Task: estimate the HISS result for the In_Si point defect near the Si4O5N2/Si(001) interface (depth in Si = 3.4 Å, relative to interface 1) (remark: one site in one model; shallow levels aren't counted).
Answer: equilibrium charge state at E_F = E_VBM of Si 0.00 e and stable defect charge at the n-type limit of the Si gap (E_F = E_CBM) -1 e